LAK on r2SCAN geometries run on glassy InGaZnO4, Zn atom (bonded to 4 O; to 5 O without the defect; 2.20 Å from the defect) at an O vacancy (charge 0; the missing O was bonded to 1 Ga and 2 Zn; nearest metals Ga at 1.5 Å, Zn at 1.5 Å, Zn at 2.2 Å, Ga at 3.2 Å and Ga at 3.6 Å) (remark: such values missed their lab check; a learned potential made the glass) finished: quadrupole coupling C_Q of ⁶⁷Zn = 13.4 MHz